Q: What does PBEsol give for the Zr-Ir-In compound Zr3Ir2In3 (No. 189)?
A: The bulk modulus B is 138 GPa.

Q: What does GAM give for Ni6BSn2 (No. 225)?
A: The bulk modulus B is 159 GPa.

Task: estimate the PBEsol result for the Mg-Cu-Al compound Mg3Cu4Al (No. 123).
Answer: bulk modulus B 87 GPa

Task: estimate the PET-OMat-S (machine-learned potential) result for CaZnPb2As4 (I-4).
Answer: bulk modulus B 40 GPa

Q: What does HSE06 give for AlInAsBi (Pmm2)?
A: The bulk modulus B is 51 GPa.

Q: What does SevenNet-0+D3(BJ) (machine-learned potential) give for LiInSn2O6 (R3)?
A: The bulk modulus B is 139 GPa.

Task: estimate the PBEsol result for the W-Pt-Ru compound WPtRu (No. 129).
Answer: bulk modulus B 306 GPa

Q: What does PET-OMat-S (machine-learned potential) give for the Ca-In-La-Ga compound CaInLaGa (No. 216)?
A: The bulk modulus B is 40 GPa.

Q: What does vdW-DF2 give for Ca2AsCl (P4/mmm)?
A: The bulk modulus B is 41 GPa.

Task: estimate the PBEsol result for Ba2SrSb2 (barium strontium antimonide) (No. 164).
Answer: bulk modulus B 29 GPa

Task: estimate the SevenNet-0 (machine-learned potential) result for calcium hexafluoroplumbate (No. 148) (remark: doubtful: it relaxed to a cell whose proportions differ from the given one's by over 8%).
Answer: bulk modulus B 15 GPa

Q: What does r²SCAN give for molybdenum diarsenide (No. 12)?
A: The bulk modulus B is 150 GPa.